DFT results

At the evGW0@r2SCAN level, La2Ti2O7 [C2/m] shows a calculated smallest direct gap of 6.471 eV. Measurements on La2Ti2O7 (monoclinic perovskite, P21) find a band gap of 3.8 eV.